Simulation summary

- WMo4S4Se6 in Cm: N12 theoretical Eg 0.94 eV
- BeZn3Se4 in I-42m, (100) surface, 11.0 Å film: WC theoretical Eg 0.98 eV
- Mg3Ag3Zn2 in Immm, (100) surface, 5.0 Å film: DFT-PBEsol theoretical Eg 0.00 eV
- TaSnSSe3 in Pm: HSEsol theoretical Eg 0.00 eV